Calculated properties

According to optB88-vdW, Ca5Au4Ge in P4/mmm, No. 123 (remark: doubtful: it includes the strain energy of another functional's geometry) has a ΔE_f of -0.84 eV atom⁻¹.

According to r2SCAN, a Zn atom occupying a Pt lattice site (Zn_Pt) (site 1 of 4) in WPt9In2 in P4/mmm, No. 123 (5.56% Zn doping) has a N(E) within ~0.4 eV of E_F of 0.490 states/eV per atom.

At the r2SCAN level, a neutral interstitial O atom (O_i) in RuRh3Al4 in Pmmm, No. 47 (32-atom supercell, referenced to the pure elements) shows a formation energy E_f of 0.81 eV.

According to rev-vdW-DF2, the (110) surface of Hf5Te4 in I4/m (7.5 Å film) (remark: doubtful: it includes the strain energy of another functional's geometry) has a surface energy σ of 0.67 J m⁻².

At the LDA level, Co substituting for Ni in ZrNi2Si2 in I4/mmm (1 in 10) shows a N(E) within ~0.4 eV of E_F of 0.630 states/eV per atom, a spin polarization near the Fermi level of -1.61 %, a M_tot per cell of 0.656 Bohr magnetons and a maximum local spin moment of 0.339 Bohr magnetons.

At the r²SCAN+SOC level, a (001)-oriented surface of ZrMoGe in Pnma, No. 62 (4.1 Å thick film) (remark: doubtful: it includes the strain energy of another functional's geometry) shows a surface energy σ of 2.31 J m⁻².

At the r2SCAN level, YbAgIn2 in Cmcm, No. 63 (remark: doubtful: two programs disagree under PBEsol) shows a N(E) within ~0.4 eV of E_F of 3.459 states/eV per atom.

According to r2SCAN, a Zn atom occupying a Ga lattice site (Zn_Ga) in Co7Ga in Fm-3m, No. 225 (1 in every 4 substituted) has a N(E) within ~0.4 eV of E_F of 0.802 states/eV per atom, a spin polarization near the Fermi level of -66.53 %, a M_tot per cell of 48.41 Bohr magnetons and a maximum local spin moment of 1.942 Bohr magnetons.

At the PBEsol level, a (10-10)-oriented surface of YRhZn in P-62m, No. 189 (6.1 Å thick film) shows a N(E) within ~0.2 eV of E_F of 0.541 states/eV per atom.

At the r2SCAN level, a neutral interstitial O atom (O_i) in InGaNAs in Cm, No. 8 (supercell of 32 atoms) shows a largest displacement of a host atom of 0.923 Å.

According to MS-PBEl, the (010) surface of TiMoTaC3 in C2/m (4.6 Å film) has a work function Φ of 3.75 eV.

At the PBEsol level, the (001) surface of Co5Ga6 in Immm (6.0 Å film) shows a N(E) within ~0.2 eV of E_F of 0.732 states/eV per atom.

According to HSE06, neutral interstitial Be (Be_i) in Be2CdZn2Se5 in R3m, No. 160 (supercell of 40 atoms) has a calculated largest spacing between adjacent energy levels near the Fermi level of 1.022 eV and a calculated highest occupied to lowest unoccupied eigenvalue gap of 1.016 eV.

At the r²SCAN+D3(BJ)-ATM level, Rb2CdF2Cl2 in I4/mmm shows a mean atomic volume of 23.4 Å³/atom.

According to HSE06, a (10-10)-oriented surface of Mg3Y3CuGe2 in P-62m, No. 189 (6.2 Å thick film) (remark: doubtful: it includes the strain energy of another functional's geometry) has a surface energy σ of 1.33 J m⁻².

At the r2SCAN level, Al11InSb12 in Cm (remark: doubtful: it includes the strain energy of another functional's geometry) shows a formation energy referenced to the Cmcm phases of InSb and AlSb of 10.69 meV atom⁻¹.